First-principles data

| compound | space group | case | functional | remark | result | observed |
|---|---|---|---|---|---|---|
| GeSi3O8 | Immm | - | PET-OMat-S (machine-learned potential) | - | lowest zone-centre optic mode frequency (negative when imaginary) 183.2 cm-1 | - |
| trigonal Sn2S2SeTe | P3m1, trigonal | under biaxial strain of +2% in the (0001) plane, other dimensions fixed | PBE+D3(BJ) | - | electronic density of states near the Fermi level (within about 0.2 eV) 0.231 states/eV per atom; strain energy per atom 7.046 meV atom⁻¹; direction-averaged in-plane stress σip (positive for tension) 2.276 GPa | - |
| cubic AlV3 | Pm-3n, cubic | - | DFT (PBEsol) | - | length of lattice vector a 4.764 Å; crystallographic density Dx 5.522 g/cm^3; average nearest-neighbor distance ⟨dNN⟩ 2.452 Å | a = 4.85 Å (A15) |
| Ca6N2PSb | P4/mmm | - | PBE+D3(BJ) | doubtful: it includes the strain energy of another functional's geometry | ΔHf -1.2 eV atom⁻¹ | - |